Calculated properties

## Zr4PdAg [Cmmm, no. 65]
HISS+SOC results
mean atomic volume: 20.7 Å^3/atom

## Hf2TiN2 [C2/m]
r2SCAN+D3(BJ)-ATM results
calculated band gap: 0.00 eV

## GaPTe2Se2 [P1]
PBEsol results
vt (polycrystal): 1.574 km/s
Debye temperature from elastic constants: 171.1 K

## Cu2ZnGeS3Te [Cm, no. 8], +4.5% shear deformation between [001] and [010]
PBEsol results
total energy per atom referenced to zero strain: 4.600 meV/atom
τ: 1.637 GPa